First-principles data

CH₃/F/H-functionalized Si(111) (1/3 coverage each, ε = −3%) by VASP (HSE06) → ionization energy I 4.83 eV, EA 4.03 eV
Si(111) surface with 2/3 ML P and 1/3 ML CF₃ at a strain of +3% by HSE06 → ionization energy I 6.43 eV, EA 5.51 eV
CN-terminated Ge(111) at a strain of +0.7% by our DFT code (r2SCAN) → ionization energy I 8.78 eV, EA 8.58 eV
⅓ F + ⅓ H + ⅓ NC on diamond (111) by VASP (HSE06) → ionization energy I 9.22 eV, EA 3.91 eV